DFT results

| Crystal | Space group | System | Functional | Remark | Result |
|---|---|---|---|---|---|
| Al1 Ga1 P2 | P-4m2 | H at an interstitial site (H_i), defect formation energy minimized over growth conditions | r2SCAN with HSE06 band edges | - | formation energy (charge +1, Fermi level at VBM) 1.06 eV; formation energy (charge -1, Fermi level at VBM) 3.45 eV |
| wurtzite beryllia | P63mc | vacancy–vacancy complex (V_Be–V_Be) | HSE06 | v_Be–v_Be(+1) can rearrange into a lower defect; the host may rearrange around v_Be–v_Be(+1); v_Be–v_Be can rearrange into a lower defect | E_b (positive if bound) for (V_Be-V_Be)^{+} from V_Be^{0} + V_Be^{+} 0.75 eV |
| Ge0.738Ti0.262O2 | P42/mnm | substitutionally disordered alloy | r2SCAN | - | mixing energy 18.4 meV per atom; enthalpic interaction parameter 0.285 eV per shared site; crystallographic density D_x 5.66 g/cc; relative volume deviation from Vegard's law 0.2 % |
| Cu1 In1 Se3 Zr1 | Cmcm | Zr-on-Cu antisite defect (Zr_Cu) | r2SCAN with HSE06 band edges | further charges may be stable | (2+/3+) CTL above the VBM 0.55 eV; (2+/3+) CTL below the CBM 0.24 eV; (+/2+) CTL above the VBM 0.68 eV; (+/2+) CTL below the CBM 0.11 eV; (0/+) CTL above the VBM 0.79 eV; (0/+) CTL below the CBM 0.00 eV |
| Hf1 Mn1 Si1 (001) | Pnma | terminated by Hf over Si | r2SCAN | - | specific surface energy 2.51 J/m^2 |
| ZnBeSe2 | I-42d | Zn on Be's site, in the growth that favours it most | r2SCAN with HSE06 band edges | - | defect formation energy with E_F halfway between the VBM and CBM 0.13 eV |
| Pt1 Te1 | R-3m | - | r2SCAN+rVV10 | - | energy cost of exfoliation per unit area (ΔE_exf) 29.9 meV/Å²; exfoliation energy 100 meV per atom; exfoliation energy for a more favorable stacking order 41.4 meV/Å²; N(E_F) of the monolayer 0.56 per eV per atom; monolayer work function 4.77 eV |
| Mg3 S2 Se1 | Immm | substitutional N on the Se site (N_Se) | HSE06 | further charges may be stable | (-/0) CTL above the VBM 0.37 eV; (-/0) CTL below the CBM 2.85 eV |
| Sc0.625Mo0.375N | Fm-3m | random alloy | r2SCAN | - | volume per atom 10.8 Å³ per atom |
| wurtzite zinc(II) oxide | P63mc | Li–Na complex (Li_Zn–Na_Zn) | PBE0 | a level of Li_Zn–Na_Zn(0) may be missing; at or just beyond a band edge in HSE06 | (-/0) CTL above the VBM 0.35 eV; (-/0) CTL below the CBM 2.86 eV |
| HgCd7Te8 | F-43m | Te on Cd's site, site 24g at 0.0 0.25 0.25 | HSE06 | further charges may be stable | (+/2+) CTL above the VBM 0.29 eV; (+/2+) CTL below the CBM 0.99 eV; (0/+) CTL above the VBM 0.41 eV; (0/+) CTL below the CBM 0.87 eV |
| L12 TiZn3 (110) | Pm-3m | terminated by a half layer of Zn over TiZn | r2SCAN | - | outward shift δz of outer Zn atoms with respect to mid-slab -0.11 Å |
| hafnium oxysulfide | P213 | H at an interstitial site (H_i), defect formation energy minimized over growth conditions | r2SCAN with HSE06 band edges | - | formation energy (charge +1, Fermi level at VBM) -0.27 eV; formation energy (charge 0, Fermi level at VBM) 3.20 eV; formation energy (charge -1, Fermi level at VBM) 5.41 eV |
| Cu2 Se3 Ti1 | C2/m | substitutional N on the Se site (N_Se), 4i site at (0.09, 0, 0.84), under the growth conditions most favorable for the defect | r2SCAN with HSE06 band edges | - | formation energy (charge 0, Fermi level at VBM) 2.08 eV; formation energy (charge -1, Fermi level at VBM) 2.10 eV |
| Cd2 P4 Si1 Sn1 | I-4 | substitutional C on the P site (C_P) | DD-RSH-CAM | further charges may be stable | (-/0) CTL above the VBM 0.27 eV; (-/0) CTL below the CBM 1.70 eV |
| monoclinic gallia | - | substitutional Li on the Ga site (Li_Ga) | r2SCAN | - | (0/+) CTL above the VBM 0.24 eV; (-/0) CTL above the VBM 0.61 eV; (2-/-) CTL above the VBM 0.84 eV |